First-principles data

At the r2SCAN level, NbIr on AlGaSb2 (110) shows an interface energy of 0.63 J/m².

According to r2SCAN, MoIr on AlGaSb2 (110) has an interface energy of 0.67 J/m².

At the r2SCAN level, V3Pd on AlN (10-10) shows an interface energy of 1.83 J/m².

At the r2SCAN level, PdBi2 on 6H-SiC (000-1) shows an interface energy of 1.08 J/m².

At the r2SCAN level, VCoSi on Ge (001) shows an interface energy of 1.74 J/m².

According to r2SCAN, Hf2Ni on Si (110) has an interface energy of -0.47 J/m².

According to r2SCAN, Cr3Ge on 6H-SiC (0001) has an interface energy of 2.44 J/m².

According to r2SCAN, La5Si3 on InAlAs2 (001) has an interface energy of -1.36 J/m².

According to r2SCAN, Ba on AlN (000-1) has an interface energy of 1.52 J/m².

According to r2SCAN, VPt2 on InP(001) has an interface energy of 0.69 J/m².

According to r2SCAN, Pd3B on GaSb (001) has an interface energy of 0.07 J/m².

According to r2SCAN, RhSi on Si (111), with As segregation has an interface energy of 0.93 J/m².

At the r2SCAN level, Mo3Si on BAs (001) shows an interface energy of 1.95 J/m².

At the r2SCAN level, TaB on α-Ga2O3 (11-20) shows an interface energy of 0.60 J/m².

According to r2SCAN, ZrIr3 on 6H-SiC (000-1) has an interface energy of 1.29 J/m².

At the r2SCAN level, PtTe on ZnO (10-10) shows an interface energy of 0.96 J/m².

According to r2SCAN, Mo3S4 on β-Ga2O3(-201) has an interface energy of 1.64 J/m².

According to r2SCAN, Sc3RuC4 on ZnO(0001) has an interface energy of -4.42 J/m².

At the r2SCAN level, In on ZnS (001) shows an interface energy of -0.01 J/m².

According to r2SCAN, Rh2Ge on InAlP2 (001) has an interface energy of 0.44 J/m².

According to r2SCAN, PtSi on Si (001), with Sb segregation has an interface energy of 0.78 J/m².

According to r2SCAN, BePd on Ge (110) has an interface energy of 0.78 J/m².

According to r2SCAN, Ta on 3C-SiC (001) has an interface energy of 1.14 J/m².

At the r2SCAN level, NbCrN on InP(110) shows an interface energy of 0.58 J/m².